NaRhS2 in P-3m1 (+1% uniaxial strain along [11-20]) was studied in PBE0, where its computed minimum direct band gap equals 2.950 eV.